Computed values

ErPO4 (I4_1/amd) by OFR2 -> magnetization M 0.50 μB/atom